Simulation summary

Si(CH3)3(N(CH3)2)* → Si(CH3)3* + N(CH3)2* on the Mo(110) surface; harmonic transition-state theory on rev-vdW-DF2 (remark: this method missed its lab check on barriers; a lower path, on which other bonds change too, may exist; only an estimate, as no saddle converged); log10(k_f/s⁻¹) at 200 °C 3.5; log10(k_f/s⁻¹) at 300 °C 5.1; log10(k_f/s⁻¹) at 400 °C 6.2; base-10 logarithm of the per-site reverse rate constant in s⁻¹ at 300 °C and unit coverages -4.6; log10 of the reactive sticking coefficient at 300 °C -3.8
the reaction SiCl2F2* → SiCl2F* + F* on Si-terminated C54-TiSi2(111); harmonic transition-state theory on optB88-vdW//rev-vdW-DF2 (remark: the same calculation in rev-vdW-DF2 missed its lab check on barriers; DFT didn't follow the whole path); log10(k_f/s⁻¹) at 200 °C 4.7; log10(k_f/s⁻¹) at 300 °C 5.9; log10(k_f/s⁻¹) at 400 °C 6.8; base-10 logarithm of the per-site reverse rate constant in s⁻¹ at 300 °C and unit coverages 3.7; log10 of the reactive sticking coefficient at 300 °C -6.9